Simulation summary

transition-state theory on ωB97M-V//r²SCAN+rVV10 predicts that the reaction O-H* + Hf(NEtMe)4 → O-Hf(NEtMe)3* + HNEtMe (Hf(NEtMe)4 = tetrakis(ethylmethylamido)hafnium) at a full inhibitor layer of bis(dimethylamino)dimethylsilane (bound by SiMe2(NMe2)2 + H* → SiC4H12N* + C2H7N; 1.7 per nm²) on amorphous HfO2 with 6.7 OH per nm² (1.19 nm² cell, gas at 10 Pa) (remark: not checked against measurements; a surface atom is drawn up, over an unknown barrier; an unconfirmed saddle; one patch of a glass that a learned potential made; with estimated vibrations) has a log10(r_net / s⁻¹) per site at 150 °C, competing reactions neglected of -13.3, a log10(r_net / s⁻¹) per site at 250 °C, competing reactions neglected of -11.8 and a log10(r_net / s⁻¹) per site at 350 °C, competing reactions neglected of -10.8.